Computed values

With r2SCAN, we obtain for O at the Σ11 [1$\bar{1}$0] symmetric tilt grain boundary with (332) boundary plane in fcc Cu (0.83 solute atoms per nm²) (remark: this method missed its lab check) a segregation energy at the most favorable segregation site, referenced to the lowest-energy bulk Cu site (negative means segregation is favorable) of -1.00 eV.